We ran DFT (r2SCAN) on YCr2Si2C (P4/mmm) and found that its formation energy from the elements is -0.45 eV/atom.
We ran DFT (r2SCAN) on Cs4BaF6 (R-3c) and found that its Cs 5p orbital occupancy per atom is 5.9, its cesium 5p band centre (filled states only, valence band top at zero) is -5.24 eV, its Ba 5p orbital occupancy per atom is 5.9, its barium 5p band centre (filled states only, valence band top at zero) is -8.75 eV, its F 2p orbital occupancy per atom is 5.8 and its fluorine 2p band centre (filled states only, valence band top at zero) is -0.52 eV.
We ran DFT (r2SCAN) on AgAu₆Sb (Fmmm, orthorhombic) and found that its imaginary part of the interband dielectric function at 0.5 eV is 69, its imaginary part of the interband dielectric function at 0.75 eV is 70, its imaginary part of the interband dielectric function at 1 eV is 55, its imaginary part of the interband dielectric function at 1.25 eV is 38, its imaginary part of the interband dielectric function at 1.5 eV is 26 and its imaginary part of the interband dielectric function at 2 eV is 17.
We ran DFT (r2SCAN) on Np₂Mo₃Si₄ (P2₁/c, monoclinic) and found that its abs(m_spin) on Np (SOC) is 3.18 μB and its net spin moment μS from a spin-orbit calculation is 6.45 μB per formula unit.
When NaSrB₁₂ (Fm3̄m, cubic) is calculated with DFT (r2SCAN), the optical absorption per unit volume of a small spherical particle in water between 400 and 700 nm is 2.4 μm²/μm³ and the optical absorption per unit volume of a small spherical particle in water between 700 and 1350 nm is 30 μm²/μm³.
When KFe(SO4)2 (C2/m) is calculated with r²SCAN+U, the K 3p orbital occupancy per atom is 6.0, the potassium 3p band centre (filled states only, valence band top at zero) is -10.66 eV, the Fe 3d orbital occupancy per atom is 5.6, the iron 3d band centre (filled states only, valence band top at zero) is -5.90 eV, the S 3p orbital occupancy per atom is 1.2 and the sulfur 3p band centre (filled states only, valence band top at zero) is -6.11 eV.
When CaGa₂Cl₈ (C2/c, monoclinic) is calculated with r²SCAN+rVV10, the Ga 4s orbital occupancy per atom is 0.8, the gallium 4s band centre (filled states only, valence band top at zero) is -7.63 eV, the Ga 4p orbital occupancy per atom is 1.5, the Cl 3p orbital occupancy per atom is 5.5 and the chlorine 3p band centre (filled states only, valence band top at zero) is -1.35 eV.
We ran DFT (r2SCAN) on SrCaPdO₃ (Imm2, orthorhombic) and found that its mean Bader charge on strontium atoms is 1.55 e, its mean Bader charge on calcium atoms is 1.57 e, its mean Bader charge on palladium atoms is 0.72 e and its mean Bader charge on oxygen atoms is -1.28 e.